Simulation summary

DFT-r2SCAN run on CsCl-type rubidium bromide, +0.75% axial strain in the [110] direction finished: lowest optical phonon at the zone centre (negative if imaginary) = 76.25 cm⁻¹